How well do first-principles methods describe Lu5Ir4Ge10 (P4/mbm)?

Band gap
- calculated, r²SCAN: 0.00 eV
- lab: 0 eV (tP38 (Co4Sc5Si10 type), a metal, no gap)